Simulation summary

[HSE12s] LuPdP [Amm2, no. 38]: computed bandgap = 0.00 eV
[HSE12] SrGa2S2Se2 [Cccm]: shear sound speed (polycrystalline) = 2.271 km/s, Θ_D (elastic) = 254.5 K
[GGA-PBEsol] Gd3NiAg2 [P4/mmm, no. 123] (remark: without LO-TO splitting): highest phonon wavenumber at q = 0 (without LO–TO splitting) = 127 1/cm
[HSE06+D3(BJ)] ordered Ta0.75Nb0.25Se2 [R3m, no. 160] (remark: doubtful: the cell and its end members may not have kept one structure): mixing enthalpy with respect to R3m TaSe2 and R3m NbSe2 = -8.068 meV/atom
[PET-MAD-S 1.6 (machine-learned potential)] HfSn3S6Se2 [R-3m]: formation energy = -0.79 eV per atom
[GGA-PBEsol] L12 Cu3Al [Pm-3m]: volume per atom = 12.0 Å³/atom
[GGA-PBEsol] FeB-type manganese monoboride [Pnma, no. 62]: electronic density of states near the Fermi level (within about 0.2 eV) = 0.608 states/eV per atom, electron spin polarization in an energy window around E_F = 31.99 %, largest single-site spin moment (m_max) = 1.762 Bohr magnetons
[HSE] NiCo2Ge2 [P3m1] (remark: without LO-TO splitting): highest phonon wavenumber at q = 0 (without LO–TO splitting) = 364 1/cm